## (101) surface of α-cristobalite SiO2 with a single-silanol density of 4.9 nm⁻², C atom (in C5H14OSbSeSi; bonded to 3 H and Si; one of 3 alike) of the adsorbed product of the step O-Sb(OEt)2* + Se(SiMe3)2 → O-Sb(OEt)(Se(SiMe3))* + SiMe3(OEt) (earlier: Sb(OEt)3 binds at O-H and loses OEt as EtOH), surface coverage 0.61 nm⁻²
r2SCAN ΔSCF on r2SCAN+rVV10 geometries results
remark: not checked against measurements; the product may have lower forms
initial-state part of the C 1s shift (relative to C bonded to 3 H and Si in gaseous Se(SiMe3)2): 0.50 eV